Calculated properties

| Compound | Symmetry | Theory | Remark | Energy of mixing from La2AuCuSe4 and La2AgCuSe4 in the Pma2 structure [meV/atom] |
|---|---|---|---|---|
| AgAuCu2La4Se8 | P2 | BLYP | doubtful: it includes the strain energy of another functional's geometry | 0.550 |